Computed values

[DFT-r2SCAN] Pt2AuCu (P6_3/mmc, hexagonal): calculated energy band gap = 0.00 eV
[optB86b-vdW] MgCd2STe2 (Imm2), (010) surface, 19.9 Å film: calculated energy band gap = 1.25 eV
[DFT-HSE06] Ag7Al3 (P-1, triclinic): calculated energy band gap = 0.00 eV
[DFT-PBEsol] SrMoO3 (Imma): calculated energy band gap = 0.00 eV